Computed values

When one W atom on free-standing monolayer 1T-HfSe2 with two Se vacancies, one in each face and as close as they can be is calculated with RPBE on r²SCAN+rVV10 geometries (remark: the same calculation in r2SCAN+rVV10 missed its lab check; includes a lasting relaxation of the sheet; the empty opening is metastable), the E<sub>ads</sub> at the most favorable site, referenced to the isolated atom, positive for binding is 4.62 eV and the energy at the most stable site relative to an adatom on the pristine sheet is -0.78 eV. We ran r²SCAN-D4//ωB97X-D3(BJ) on the gas-phase reaction MoO2Br2 + Si(OCH3)(OSiH3)3 → MoO2(OSi(OSiH3)3)Br + CH3Br (second reactant: a molecular model of a methoxy group; surface modeled: silica) (remark: not checked against measurements) and found that its activation enthalpy ΔH‡ at 298 K for the singlet pathway from isolated reactants is 173.8 kJ/mol. When an N atom (in C4H12HfN2; bonded to 2 C and Hf; one of 2 alike) of the adsorbed product of the step N-H* + N-Hf(NMe2)3* → (N)2Hf(NMe2)2* + HNMe2 (earlier: Hf(NMe2)4 binds at N-H and loses NMe2 as HNMe2) on β-Si3N4(0001) with 6.0 NH2 and 6.0 NH per nm² (coverage 0.67 per nm²) is calculated with r²SCAN ΔSCF on r²SCAN+rVV10 geometries (remark: not checked against measurements; the product may have lower forms), the N 1s core-electron binding energy shift (ΔCEBE) relative to N coordinated by 2 C and one Hf in the free TDMAH molecule is -1.33 eV, the initial-state term of ΔE<sub>B</sub>(N 1s), referenced to N coordinated to 2 C and Hf in the free Hf(NMe₂)₄ molecule is -0.51 eV and the N 1s final-state shift referenced to N bonded to 2 C and Hf in gaseous TDMAHf is -0.82 eV. When the reaction Ir(Cp)* + H* → Ir* + CpH* on Al/Ir-terminated IrAl(110) is calculated with harmonic transition-state theory on optB88-vdW//rev-vdW-DF2 (remark: the same calculation in rev-vdW-DF2 missed its lab check on barriers; only an estimate, as no saddle converged), the log10 of the forward rate coefficient in s⁻¹ per surface site at 200 °C, for unit coverages of the reactants is -18.3, the log10 of the forward rate coefficient in s⁻¹ per surface site at 300 °C, for unit coverages of the reactants is -13.2, the log10 of the forward rate coefficient in s⁻¹ per surface site at 400 °C, for unit coverages of the reactants is -9.7 and the base-10 logarithm of the per-site reverse rate constant in s⁻¹ at 300 °C and unit coverages is -2.2.